| crystal | space group | system | theory | remark | result |
|---|---|---|---|---|---|
| Cs1 K1 Li4 Rb2 Te4 | I4mm | - | optPBE-vdW | doubtful | hole mass (harmonic mean over directions) 0.849 m_e |
| Hf2 Ru3 Zr1 | P4/mmm | - | PBEsol | - | lowest optical phonon at the zone centre (negative if imaginary) 75.29 cm⁻¹; resistivity from phonons at 300 K (in the basal plane) 5.876 μΩ cm; resistivity from phonons at 300 K (along c) 6.507 μΩ cm; electron-phonon coupling constant λ 0.141; electrons' mean free path at 300 K 39.78 nm |
| CdZn3S4 | Amm2 | -0.8% biaxial strain in the (001) plane | PBEsol | - | lowest optical phonon at the zone centre (negative if imaginary) 47.74 cm⁻¹; mean electronic relative permittivity 6.199; long-wavelength refractive index (mean over directions) 2.490 |
| Mo1 Nb1 Pd1 | P4/nmm | -2% biaxial strain in the (001) plane | PBEsol | - | computed band gap 0.00 eV |
| Ir2 Rh1 Zn1 | Pmm2 | - | HSE06 | - | computed band gap 0.00 eV |
| Bi1 Br3 Cl3 Hg1 Rb1 | P1 | - | PBEsol+D3(BJ) | doubtful: it includes the strain energy of another functional's geometry | energy of mixing from RbHgBiBr6 and RbHgBiCl6 in the P312 structure -0.032 meV/atom |
| Zr2HfN | Immm | - | PET-MAD-S 1.6 (machine-learned potential) | - | lowest optical phonon at the zone centre (negative if imaginary) 128.5 cm⁻¹ |
| Ge5C3 | Cm | - | optB88-vdW | - | computed band gap 0.00 eV |
| In2 P1 Sb1 | P$\bar{4}$m2 | - | PBEsol | - | highest zone-centre vibration of the computed cell 284.3 cm⁻¹; energy of mixing from InP and InSb in the F-43m structure 48.99 meV/atom |
| Nb$_{2}$CSb MAX phase | - | - | MACE-MPA-0 (machine-learned potential) | - | elastic constant C44 90.33 GPa; Poisson's ratio (Hill average) 0.323; longitudinal speed of sound in a polycrystal 6.027 km/s; transverse speed of sound in a polycrystal 3.080 km/s; elastic Debye temperature 406.8 K |
| Ge2 Si1 Sn1 | Pmm2 | - | r2SCAN | without LO-TO splitting | highest zone-center phonon 367 cm-1 |
| As1 Br5 Rb2 | I4mm | - | r2SCAN | - | lattice constant a 7.920 Å; lattice constant c 9.425 Å; density 3.625 g/cm³; mean distance to the nearest neighbour 2.834 Å |
| H2 I1 Rb1 | Pmmn | - | LDA | - | electron effective mass 0.45 m_e |
| Al1 C1 Hf2 | R$\bar{3}$m | - | r2SCAN | - | density of states within about 0.2 eV of the Fermi level 0.256 states/eV per atom; mean Fermi velocity 6.052 10⁵ m/s; Drude plasma energy (mean over directions) 4.291 eV; Drude plasma energy (in the basal plane) 5.009 eV; resistivity times mean free path, ρλ (mean over directions) 18.70 10⁻¹⁶ Ω m²; resistivity times mean free path, ρλ (in the basal plane) 13.77 10⁻¹⁶ Ω m² |
| Be1 Ge1 K2 Te4 | I$\bar{4}$ | +3% biaxial strain in the (001) plane, other dimensions held | SOGGA11 | - | mean electronic relative permittivity 6.710; long-wavelength refractive index (mean over directions) 2.590 |
| Al1 Ba2 O6 Ta1 | Fm$\bar{3}$m | - | HSEsol | - | computed band gap 5.22 eV |
| Rb3P | P63/mmc | - | SCAN | - | computed band gap 0.21 eV |
| SnSSe | I212121 | - | PBEsol | - | shear modulus (Hill average) 7.31 GPa; Young's modulus (Hill average) 18.57 GPa; Poisson's ratio (Hill average) 0.269; longitudinal speed of sound in a polycrystal 2.297 km/s; transverse speed of sound in a polycrystal 1.291 km/s |
| Mo2 Ta1 | Cmcm | - | SevenNet-0 (machine-learned potential) | without LO-TO splitting | highest zone-center phonon 180 cm-1 |
| In1 Pt5 | P$\bar{6}$2m | +1.6% biaxial strain in the (0001) plane | vdW-DF-cx | - | volume 16.1 Å³/atom |
| Os3Al | Fm-3m | - | r2SCAN | - | computed band gap 0.00 eV |
| Sr2Sc2O5 | C2/m | - | M06-SX | - | computed smallest direct gap 5.402 eV |
| MnPt3O6 | Cmmm | - | mBEEF | not the ground state | largest spin moment on one atom 4.548 μB |
| Ag1 Ba1 Mg2 Zn1 | I4mm | - | AM05 | - | formation energy -0.14 eV/atom |